PBEsol run on Hf2 O6 Pb1 Sr1 [P4mm, No. 99] (remark: doubtful) finished: hole mass (harmonic mean over directions) = 1.903 m_e
PBE run on SiO2 [P6422], +1.5% uniaxial strain along [1-100] (remark: doubtful) finished: hole mass (harmonic mean over directions) = 2.530 m_e